DFT results

Q: What does DFT (r2SCAN) give for GeTiO4 (Cmmm) (fixed GeSiO4 cell)?
A: The theoretical band gap is 2.02 eV.